DD-PBE0 on HSE06 geometries gives a complex of a beryllium dopant on a boron site and a carbon dopant on a nitrogen site (Be(B)–C(N)) in hexagonal boron nitride (at the measured lattice, charge 0, spin 1, about C2v symmetry, nucleus: B with 3 N at 1.44 to 1.45 Å, 3.74 Å from the atom with the most spin, mean of 2 alike) (remark: the ground state is unsure) an a_iso(¹¹B) of 3.47 MHz, a ¹¹B anisotropic hyperfine constant b (A∥ = a + 2b) of 0.97 MHz, a ¹¹B nuclear quadrupole coupling eQV_zz/h of 3.73 MHz and a Voronoi atomic spin population ρ of 0.008 electrons.